## amorphous InGaZnO4 (a-InGaZnO4), Zn atom (bonded to 4 O; 3.55 Å from the defect) at interstitial H (charge +1; as a hydroxyl; nearest metals Zn at 2.4 Å, Zn at 2.5 Å, Zn at 2.6 Å, In at 2.7 Å and Zn at 2.9 Å)
r2SCAN meta-GGA results
remark: such values missed their lab check; a learned potential made the glass; includes a lasting rearrangement of the glass
⁶⁷Zn quadrupolar coupling constant C_Q: -10.7 MHz
EFG tensor asymmetry: 0.86

## polar Pca2₁ phase of ZrO2 with 3.12 cat.% In and 3.12 cat.% Nb, zero pressure, one Zr30InNbO64 SQS
r²SCAN+rVV10 results
remark: not checked against measurements
unit-cell edge length a: 5.270 Å
cell parameter b: 5.057 Å
c lattice parameter: 5.082 Å

## the gas-phase reaction AlH2(NH2) → AlH + NH3
CCSD(T)//PBE0-D3(BJ) results
remark: not checked against measurements
molar enthalpy of reaction, Δ_rH_m, at 298 K: 211.2 kJ/mol

## a-SiO2 (4.1 OH/nm²), reaction O-H* + Ru(dmpd)2 → O-Ru(dmpd)* + Hdmpd (Ru(dmpd)2 = bis(2,4-dimethylpentadienyl)ruthenium) at a full inhibitor layer of bis(dimethylamino)dimethylsilane (bound by SiMe2(NMe2)2 + H* → SiC4H12N* + C2H7N; 2.1 per nm²), 1.45 nm² surface unit cell, gas-phase pressure of 10 Pa
transition-state theory on rev-vdW-DF2//r²SCAN+rVV10 results
remark: not checked against measurements; one patch of a glass that a learned potential made; the separated products may be too high; the slab has a lower form; with estimated vibrations
E_a,des of the gaseous product at 250 °C (Arrhenius): 0.71 eV
log10 k in s⁻¹ for the product desorption step at 250 °C: 12.8